DFT results

We ran DFT (r2SCAN) on the (21-1) surface of Gd2ZrO5 (gadolinium zirconium oxide) [P21/c, monoclinic] and found that its surface energy per unit area is 1.0 J m-2.
When Y6CoBi2 [Imm2] is calculated with r2SCAN+rVV10, from the optical spectrum, the plasma frequency of the conduction electrons is 1.22 eV.
We ran DFT (r2SCAN) on Sr2RhC2 (strontium rhodium carbide) [P-3m1, trigonal] and found that its average volume per atom is 21 Å³/atom.
We ran B3LYP on Ruddlesden–Popper Ba3Zr2O7 and found that its average volume per atom is 16 Å³/atom.
When Ga3AlN4 (gallium aluminum nitride) [Pm, monoclinic] (temperature: 300) is calculated with Boltzmann equation in PBEsol, the mean κ_L at room temperature (BTE, PBEsol) is 135.90 W/m-K, the phonon thermal conductivity κ_ph in the direction where it is lowest, from the Boltzmann equation with the PBEsol functional at room temperature is 121.71 W/m-K, the κ_L,max/κ_L,min at room temperature from the PBEsol phonon BTE is 1.31, the mean frequency-normalised phonon broadening at room temperature from Boltzmann transport with the PBEsol functional is 0.31 % and the relative contribution of phonon coherences to the lattice thermal conductivity at room temperature (BTE, PBEsol) is 0.06 %.
We ran r2SCAN, with independent particles on Fe8Co2Ge (iron cobalt germanide) [C2/m, monoclinic] and found that its thin-film extinction coefficient (k) at λ = 193 nm is 1.69, its 193 nm refractive index (RI) of the film is 1.43 and its thickness needed to block 193 nm light to OD 3 is 65 nm.
When Zr3SnO8 [Fmm2] is calculated with r2SCAN+rVV10, the largest longitudinal-mode acousto-optic figure of merit is 0.87 10⁻¹⁵ s³/kg, the largest Brillouin scattering figure of merit n⁷p²/ρv is 120 10⁻⁹ m² s/kg, the pressure coefficient of the mean refractive index is -0.10 10⁻³ per GPa and the maximum stress-optic coefficient is 6.51 per TPa.
When LaCuSe2 (lanthanum copper selenide) [P21/c, monoclinic] is calculated with MPB, on r2SCAN with the gap of HSE06, the smallest centre-to-centre separation of a waveguide pair at λ = 1310 nm is 1031 nm.
When Dy6IrSe5 (dysprosium iridium selenide) [C2/m, monoclinic] is calculated with phonons alone in r2SCAN, at 300 K, the electron mean free path λ at room temperature (r2SCAN) is 2.8 nm.
When the (10-1) surface of Pt6Si5 [P21/m] is calculated with DFT (r2SCAN), the surface energy per unit area is 1.7 J m-2.
When Th2Cu7Al3 intermetallic [P2/m, monoclinic] is calculated with DFT (r2SCAN), the compression modulus is 124 GPa.
We ran r2SCAN, from the Fermi surface on ScPdGa [Pnma] and found that its mean free-carrier plasma frequency ω_pl is 4.58 eV.
When Ho2Ni2Sn intermetallic [P4/mbm, tetragonal] is calculated with r2SCAN, from the Fermi surface, the mean free-carrier plasma frequency ω_pl is 4.09 eV.
When LaAl3(BO3)4 [R32] is calculated with r2SCAN+U, the magnetic moment is 0.0 μB/atom.
When LaFeAl4 intermetallic [Pmma, orthorhombic] is calculated with r2SCAN, from the optical spectrum, the plasma frequency of the conduction electrons is 1.86 eV.
We ran DFT (r2SCAN) on SrDy2O4 (strontium dysprosium oxide) [Pnma, orthorhombic] and found that its average volume per atom is 15 Å³/atom.